Formula & Symmetry & Functional & Result \\
\hline
K$_3$LaNd$_2$O$_6$ & C2/m & r²SCAN & b-axis hole mass m$_h$,b 2.4 m_e; hole eff. mass (22° from ab-plane normal) 2.6 m_e; m$_h$* along [10−1] 8.1 m_e \\
GeNb(PO4)3 & R3c & r²SCAN & hole eff. mass (ab plane) 2.8 m_e; hole effective mass along the c axis 5.7 m_e \\
Rb$_6$AsP & P-6m2 & r²SCAN+rVV10 & hole eff. mass (ab plane) 2.2 m_e; hole effective mass along the c axis 3.6 m_e \\
CsV3O8 & P21/m & r²SCAN & b-axis hole mass m$_h$,b 6.1 m_e; effective mass of holes in the a direction 6.2 m_e \\